DFT results

Task: estimate the r²SCAN0 result for sodium iodate in Pnma.
Answer: computed widest band gap in the vicinity of the Fermi level 6.255 eV and computed occupied-unoccupied gap 6.255 eV

Task: estimate the SevenNet-0+D3(BJ) (machine-learned potential) result for ordered Mg0.5Cd0.5I2 in P2/m (remark: without LO-TO splitting).
Answer: ω_max(Γ) 191 cm^-1

Task: estimate the vdW-DF3-opt2 result for V_{Se}⁰ in WSeTe in Pmmn (24 atoms per supercell, pure elements as reference) (remark: doubtful: it includes the strain energy of another functional's geometry).
Answer: energy of formation 3.1 eV

Q: What does DFT (r2SCAN) give for Mn_{i}⁰ in RaMnN3 in Cmcm (30 atoms per supercell, pure elements as reference) (remark: doubtful: it includes the strain energy of another functional's geometry)?
A: The energy of formation is 3.1 eV.

Task: estimate the HISS result for the (010) facet of zinc diphosphide in Pna21 (d_slab = 5.1 Å) (remark: doubtful).
Answer: work function Φ 5.1 eV

Task: estimate the DD-r²SCANH result for H-type La2Si2O7 in P-1.
Answer: computed widest band gap in the vicinity of the Fermi level 8.306 eV and computed occupied-unoccupied gap 8.306 eV

Q: What does hybrid DFT (HSE06) give for the (001) facet of YTiF6 in Fm-3m (d_slab = 8.2 Å)?
A: The total magnetic moment per atom is 0.1 Bohr magnetons per atom.

Task: estimate the hybrid DFT (HSE06) result for MgFeF4 in C2/c.
Answer: total magnetic moment per atom 0.7 Bohr magnetons per atom